## orthorhombic In₂NiY (010) surface in Cmcm, ISPIN = 1
DFT-r2SCAN results
E_vac − EF: 3.2 eV

## Lu2TiO5 in Cmcm
TASK results
calculated offset of the lowest direct gap above the band gap from the TASK meta-GGA: 0.11 eV